DFT results

* δ-GaSe, sheared by +1.2% between the [112̄0] and [0001] axes: PET-OMAD-S+D3(BJ) (machine-learned potential) energy difference ΔE with respect to the unstrained lattice 0.132 meV atom⁻¹, shearing stress (τ) 0.152 GPa
* cubic PuAl₃, under biaxial strain of +4.5% in the (001) plane, other dimensions fixed: MACE-MPA-0 (machine-learned potential) energy difference ΔE with respect to the unstrained lattice 40.08 meV atom⁻¹, average in-plane normal stress (+ tensile, − compressive) 6.569 GPa
* Sn3S2Te4 [P3m1], +4.5% uniaxial strain along [11-20]: rev-vdW-DF2 (remark: doubtful) energy difference ΔE with respect to the unstrained lattice 2.778 meV atom⁻¹
* ScInTe3 [Cmc21], -4.5% uniaxial strain along [100], other dimensions held: r2SCAN+D3(BJ) energy difference ΔE with respect to the unstrained lattice 14.52 meV atom⁻¹, uniaxial normal stress (compression negative) -3.223 GPa
* Hg₃Cu₇ [C2/m], +3% axial strain in the [001] direction: PET-OMAD-S (machine-learned potential) energy difference ΔE with respect to the unstrained lattice 2.965 meV atom⁻¹, uniaxial normal stress (compression negative) 2.053 GPa
* HfRuGe [Pnma], +0.5% (100) biaxial strain: SevenNet-l3i5 (machine-learned potential) energy difference ΔE with respect to the unstrained lattice 0.436 meV atom⁻¹, average in-plane normal stress (+ tensile, − compressive) 0.849 GPa
* ZnO [P3m1], -1.2% axial strain in the [112̄0] direction: PET-MAD-S 1.6 (machine-learned potential) energy difference ΔE with respect to the unstrained lattice 0.533 meV atom⁻¹, uniaxial normal stress (compression negative) -1.290 GPa
* Pd₁₀Au₂SeS [I4/mmm], +2% [001] uniaxial strain, lateral dimensions fixed: PET-OMat-S (machine-learned potential) energy difference ΔE with respect to the unstrained lattice 3.666 meV atom⁻¹, uniaxial normal stress (compression negative) 3.535 GPa